Computed values

| compound | symmetry | case | observed | functional | result |
|---|---|---|---|---|---|
| BaAg$_{4}$ | I4/mmm, #139 | - | - | r2SCAN | average volume per atom 24.9 Å3/atom |
| Nb2N3 | Pnma | (013) surface | - | r2SCAN | surface energy 1.52 J/m2 |
| NiPd2Cu | P4/mmm | - | - | r2SCAN | ρ 10.61 g/cm3; decomposition energy (negative if stable) 31 meV per atom; E$_{coh}$ 4.23 eV/atom; D(E$_{F}$) 0.80 per eV per atom |
| ruthenium dioxide | Pbcn, #60 | - | - | r2SCAN | shear elastic modulus 99 GPa; E 263 GPa |
| trivanadium silicide | Fm-3m, #225 | - | V3Si (cubic, Pm-3n): density = 5.74 g/cm³ | r2SCAN | ρ 5.76 g/cm3; E$_{coh}$ 5.05 eV/atom; D(E$_{F}$) 1.073 per eV per atom |
| Co$_{10}$AlB$_{3}$ | Fm-3m, #225 | - | - | r2SCAN | average volume per atom 9.9 Å3/atom |
| ilmenite-type MnGeO3 | R-3 | - | - | r2SCAN+U | shear elastic modulus 70 GPa; E 186 GPa |
| Pt$_{3}$Ge$_{7}$Ru$_{4}$O$_{21}$ | Cmc2$_{1}$, #36 | no spin | - | r2SCAN | average volume per atom 10.2 Å3/atom |
| Y$_{2}$Cr$_{2}$S$_{5}$ | P2/c, #13 | - | - | r2SCAN+rVV10 | computed energy band gap 0.94 eV |
| Al9 Pd3 Sm1 | #155 | - | - | PBEsol | shear elastic modulus 70 GPa; E 173 GPa |
| trivanadium pentoxide | Cmcm, #63 | - | - | r2SCAN+U fit to orders, Monte Carlo | Curie temperature T$_{C}$ by total-energy mapping 169 K |
| KZnGaP$_{2}$ | I-4m2, #119 | - | - | HSE06 | computed smallest direct band-gap energy E$_{g}$,dir 0.84 eV; bandgap calculated with spin–orbit coupling (SOC) 0.82 eV |